First-principles data

Ru [Fm-3m] (under a constant hydrostatic pressure of 4 GPa, in shear on (111) along [11-2], other stresses relaxed, stress and strain counted from the hydrostatic state) was studied in DFT (PBEsol) (remark: past the first instability in r2SCAN), where its true shear stress (at 10.5% shear strain) equals 16.6 GPa, its true shear stress (at 14% shear strain) equals 21.0 GPa, its true shear stress (at 17.5% shear strain) equals 24.1 GPa, its true shear stress (at 21% shear strain) equals 25.3 GPa and its true shear stress (at 24.5% shear strain) equals 24.5 GPa.
Within DFT (PBEsol), cubic Al2 Pt1 [Fm$\bar{3}$m, No. 225] (fluorite structure, (110)[1$\bar{1}$0] shear, other stress components relaxed) is found to have a true shear stress (at 1.4% shear strain) of 0.48 GPa, a true shear stress (at 3.5% shear strain) of 1.19 GPa, a true shear stress (at 7% shear strain) of 2.40 GPa and a true shear stress (at 10.5% shear strain) of 3.66 GPa.
Within RPBE, cubic Se1 Zn1 [F$\bar{4}$3m, No. 216] ((111)[1$\bar{1}$0] shear loading, all other σ$_{ij}$ = 0) is found to have a true shear stress (at 1.4% shear strain) of 0.28 GPa, a true shear stress (at 3.5% shear strain) of 0.71 GPa, a true shear stress (at 7% shear strain) of 1.40 GPa, a true shear stress (at 10.5% shear strain) of 2.04 GPa, a true shear stress (at 14% shear strain) of 2.62 GPa and a true shear stress (at 17.5% shear strain) of 3.13 GPa.
Within DFT (PBEsol), cubic Al1 Co1 [Pm$\bar{3}$m, No. 221] (relaxed shear on the (110) plane in the [001] direction at a fixed hydrostatic pressure of −2 GPa, stress and strain measured from equilibrium at that pressure) is found to have a true shear stress (at 1.4% shear strain) of 2.06 GPa, a true shear stress (at 3.5% shear strain) of 5.09 GPa, a true shear stress (at 7% shear strain) of 9.82 GPa, a true shear stress (at 10.5% shear strain) of 14.0 GPa, a true shear stress (at 14% shear strain) of 17.2 GPa and a true shear stress (at 17.5% shear strain) of 19.6 GPa.
Within r2SCAN meta-GGA, Si2N2O [Cmc21] (sinoite structure, axes c < b < a, in shear on (100) along [001], other stresses relaxed) is found to have a true shear stress (at 1.4% shear strain) of 0.90 GPa, a true shear stress (at 3.5% shear strain) of 2.25 GPa, a true shear stress (at 7% shear strain) of 4.51 GPa, a true shear stress (at 10.5% shear strain) of 6.78 GPa, a true shear stress (at 14% shear strain) of 9.08 GPa and a true shear stress (at 17.5% shear strain) of 11.4 GPa.
Within RPBE, a periodically ordered alloy containing 1 Cd_Ga per 8 Ga lattice sites in As1 Ga1 [F$\bar{4}$3m, No. 216] (charge-neutral Ga$_{7}$CdAs$_{8}$ cell with F$\bar{4}$3m symmetry, sheared on the (111) plane in the [11$\bar{2}$] direction, remaining stresses relaxed to zero) is found to have a true shear stress (at 1.4% shear strain) of 0.29 GPa, a true shear stress (at 3.5% shear strain) of 0.73 GPa, a true shear stress (at 7% shear strain) of 1.44 GPa, a true shear stress (at 10.5% shear strain) of 2.13 GPa, a true shear stress (at 14% shear strain) of 2.74 GPa and a true shear stress (at 17.5% shear strain) of 3.28 GPa.